| formula | symmetry | lab value | functional | calculated Eg (direct) [eV] | calculated band gap including spin-orbit coupling [eV] | calculated smallest same-k valence-to-conduction gap with SOC [eV] |
|---|---|---|---|---|---|---|
| α-Bi2O3 | P21/c | band gap = 2.8 eV (approximate); Bi2O3 (β, tetragonal, P-421c): band gap = 2.58 eV | HSE06 | 3.59 | 3.08 | 3.24 |